Simulation summary

K12WO6 (space group P21/c, #14)
functional: r²SCAN
width of the clear window above the lowest plasmon: 2.11 eV
width of the hyperbolic range of photon energy: 0.16 eV
chroma C*: 102
lightness L*: 73
redness a*: 23
yellowness b*: 99

WN2H (space group P3m1)
functional: r²SCAN
width of the clear window above the lowest plasmon: 0.60 eV
width of the hyperbolic range of photon energy: 0.82 eV
chroma C*: 6
lightness L*: 66
redness a*: -1
yellowness b*: 6